Formula	Symmetry	Case	Method	Remark	Result
CH2CH(CH2)O on Rh(211)	-	-	RPBE//rev-vdW-DF2	the same calculation in rev-vdW-DF2 missed its lab check	formation energy (against CH4(g), H2O(g) and H2(g)) 4.33 eV
gas-phase dissociation Sn(vinyl) → Sn + C2H3	-	-	CCSD(T)//ωB97X-D3(BJ)	not checked against measurements; an atom's spin-orbit lowering may be too small	bond dissociation energy at 0 K 2.63 eV
clean amorphous HfO2 surface after O-to-S exchange at 0.8 sites per nm²	-	1.20 nm² cell	r2SCAN+rVV10	one patch of a glass that a learned potential made	highest occupied level of the slab's upper half (relative to vacuum) -6.91 eV; lowest unoccupied level of the slab's upper half (relative to vacuum) -2.83 eV
wurtzite aluminium nitride	P63mc	substitutional Ge on the Al site neighboring a N interstitial (Ge(Al)–N(i)), charge -2, atom: Al with 5 N at 1.85 to 2.03 Å, 2.0 Å from the defect	HSE06 ΔSCF on r2SCAN geometries	such values missed their lab check, which had only other elements	core-level Al 2p binding-energy shift (relative to the perfect crystal) -1.38 eV
acetic acid adsorbed on bare rutile TiO2(110)	-	coverage 0.87 per nm², intact	RPBE-D3//r2SCAN+rVV10	depends on the slab's thickness; at best metastable, as a reacted form is lower in r2SCAN+rVV10	adsorption energy (negative if bound) -1.13 eV
beta-carborundum	-	W at an interstitial site (W(i))	DD-RSH-CAM	-	distance from the W atom to its nearest neighbour, C (charge +4) 1.82 Å; distance from the W atom to its nearest neighbour, C (charge +3) 1.91 Å; distance from the W atom to its nearest neighbour, C (charge +2) 1.83 Å; distance from the W atom to its nearest neighbour, C (charge +1) 1.81 Å; distance from the W atom to its nearest neighbour, C (charge 0) 1.81 Å
the gas-phase reaction AlH2Et → AlH2 + Et	-	-	r2SCAN-D4//PBE0-D3(BJ)	not checked against measurements	bond dissociation enthalpy at 298 K 290.0 kJ/mol
gaseous RuO3F2	-	name: difluorotrioxoruthenium	binary-encounter-Bethe (BEB) theory on Hartree-Fock orbitals with an ωB97M-V threshold	not checked against measurements; its ionization threshold is unsure; Hartree-Fock's electronic state may differ from DFT's; spin-contaminated	total electron-impact ionization cross section at 15 eV 0.0344 Å²; total electron-impact ionization cross section at 20 eV 0.787 Å²; total electron-impact ionization cross section at 30 eV 3.34 Å²; total electron-impact ionization cross section at 50 eV 6.37 Å²; total electron-impact ionization cross section at 70 eV 7.72 Å²; total electron-impact ionization cross section at 100 eV 8.44 Å²
fluorinated monoclinic ZrO2(-111), with 18.0 F per nm²	-	etch step *ZrF5 + HCl(g) → *ZrF5-Cl + H (on 1 O) (HCl splitting its H-Cl bond), 1.33 nm² cell	RPBE//r2SCAN+rVV10	not checked against measurements; a lower path may exist; a surface atom is also pulled from its site; other bonds change too; the product isn't quite the equation's; the surface is metastable, as it has a lower form	reverse barrier 0.73 eV
junction of face-centered cubic rhodium (111) with NiAl(110) in the CsCl structure	-	listed from the bottom up, matched at 13:7 surface cells, strained by up to 0.8%, close-packed rows parallel	DFT-PBEsol	the same calculation in r2SCAN missed its lab check; an idealized interface	work of adhesion (between the lower Rh and the upper NiAl) 4.35 J/m²
clean Ru(0001)	-	C atom (in C13H17HfO; bonded to 3 H and C; C-C 1.47 Å) of reacted Hf(MeCp)2Me(OMe) (split into C13H17HfO (on Ru) and CH3 (on Ru)), coverage 0.63 per nm²	r2SCAN ΔSCF on r2SCAN+rVV10 geometries	its lab check passed, but had no case like this; other products may be lower	core-level C 1s binding energy (from the Fermi level, calibrated to one measured line) 284.75 eV
the reactant complex of the gas-phase reaction HfCpCl3 + HOSiH2OSiH2OH → Hf(OSiH2OSiH2OH)Cl3 + CpH	-	singlet; second reactant: a molecular model of a pair of neighbouring silanols; surface modeled: silica	PBE0-D3(BJ)//ωB97X-D3(BJ)	not checked against measurements	enthalpy at 298 K relative to the separated reactants -82.6 kJ/mol